Computed values

## titanium nickel silicide TiNi₃Si₈ (space group R-3m), Pd_Ni (site 2 of 2), substitution level 1/12
HSE results
electronic density of states near the Fermi level (within about 0.4 eV): 0.301 states/eV per atom

## Ti₂Ru₄PtAl₃ intermetallic (space group Cm), Ga_Al (next to 3 Al, 8 Ru and 3 Ti), substitution level 1/9
GGA-PBEsol results
remark: doubtful: it relaxed to a cell whose proportions differ from the given one's by over 8%
electronic density of states near the Fermi level (within about 0.4 eV): 0.361 states/eV per atom

## La2PdGa10 (space group I4/mmm)
vdW-DF3-opt1 results
electronic density of states near the Fermi level (within about 0.4 eV): 0.303 states/eV per atom

## CaScS2 (space group R-3m), neutral Sc vacancy, 28-atom cell
GGA-PBEsol results
electronic density of states near the Fermi level (within about 0.4 eV): 0.330 states/eV per atom